Computed values

crystal & system & theory & remark & polycrystalline bulk modulus in the Hill approximation [GPa] & shear modulus (Voigt–Reuss–Hill average) [GPa] \\
\hline
polar orthorhombic (Pca21) Hf0.5Zr0.5O2 with Ce on 25% of the cation sites & stress-free, one quasi-random Hf12Zr12Ce8O64 cell & LDA & not checked against measurements; the polar phase is strongly distorted & 228 & 92 \\
Hf$_{0.5}$Zr$_{0.5}$O$_2$:Al,Si (P21/c monoclinic), Al on 6.25% and Si on 3.12% of cation sites, compensating vacancies on 1.56% of O sites & stress-free, one quasi-random Zr15Hf14Al2SiO63 cell & r2SCAN+rVV10 & not checked against measurements & 203 & 87 \\
polar o-ZrO$_2$ with 6.25% of the cations replaced by Ba and 3.12% of the O sites left vacant as compensation & stress-free, one quasi-random Zr30Ba2O62 cell & r²SCAN & not checked against measurements & 172 & 89 \\
polar o-ZrO$_2$ co-doped with cation-site La (12.5%) and anion-site F (6.25%) & stress-free, one quasi-random Zr28La4O60F4 cell & HSE06 & not checked against measurements & 175 & 87 \\
orthorhombic Pca21 ZrO$_2$ in which Y atoms clustered next to one another take 12.5% of the metal sites and 3.12% of the O atoms are removed to balance the charge & stress-free, Zr28Y4O62 cell & r2SCAN+rVV10 & not checked against measurements; the polar phase is strongly distorted & 209 & 90 \\
Pca21-phase Hf$_{0.5}$Zr$_{0.5}$O$_2$ doped with 6.25% La and 3.12% Si (cation-site basis) and containing 1.56% compensating O vacancies (O-site basis) & stress-free, one quasi-random Zr15Hf14La2SiO63 cell & HSE06 & not checked against measurements & 185 & 89 \\
polar o-Hf$_{0.5}$Zr$_{0.5}$O$_2$ with 9.38% of the cations replaced by Sr and 4.69% of the O sites left vacant as compensation & stress-free, one quasi-random Zr15Hf14Sr3O61 cell & HSE06 & not checked against measurements & 184 & 82 \\
polar o-HfO$_2$ co-doped on the cation sublattice with Gd (6.25%) and Nb (6.25%) & stress-free, one quasi-random Hf28Gd2Nb2O64 cell & r2SCAN+rVV10 & not checked against measurements & 219 & 114 \\
Pca21-phase ZrO$_2$ doped with 6.25% La and 3.12% Ce (cation-site basis) and containing 1.56% compensating O vacancies (O-site basis) & stress-free, one quasi-random Zr29La2CeO63 cell & HSE06 & not checked against measurements & 192 & 93 \\
monoclinic (P21/c) ZrO2 with N on 3.12% of the anion sites and F on 3.12% of the anion sites & stress-free, Zr32O60N2F2 cell & r2SCAN+rVV10 & not checked against measurements & 187 & 92 \\
polar o-HfO$_2$ co-doped on the cation sublattice with In (6.25%) and Nb (6.25%) & stress-free, one quasi-random Hf28In2Nb2O64 cell & LDA & not checked against measurements & 230 & 115 \\
polar o-ZrO$_2$ with 6.25% of the cations replaced by Ni and 3.12% of the O sites left vacant as compensation & stress-free, one quasi-random Zr30Ni2O62 cell & r2SCAN+rVV10 & not checked against measurements & 199 & 88 \\
polar orthorhombic (Pca21) Hf0.5Zr0.5O2 with In on 18.8% of the cation sites and compensating vacancies on 4.69% of the O sites & stress-free, one quasi-random Hf13Zr13In6O61 cell & LDA & not checked against measurements; the polar phase is strongly distorted; a more distorted form of the stress-free polar phase is lower & 212 & 86 \\
Er-doped tetragonal (P42/nmc) HfO$_2$ with Er on 6.25% of cation sites and compensating vacancies on 1.56% of O sites & stress-free, one quasi-random Hf30Er2O63 cell & r2SCAN+rVV10 & not checked against measurements & 204 & 65 \\
t-Hf$_{0.5}$Zr$_{0.5}$O$_2$ (space group P42/nmc) with uncompensated vacancies on 6.25% of the O sublattice & stress-free, one quasi-random Hf16Zr16O60 cell & r2SCAN+rVV10 & not checked against measurements & 188 & 63 \\
polar o-Hf$_{0.5}$Zr$_{0.5}$O$_2$ co-doped with cation-site La (6.25%) and anion-site F (3.12%) & stress-free, one quasi-random Hf15Zr15La2O62F2 cell & r2SCAN+rVV10 & not checked against measurements & 208 & 103 \\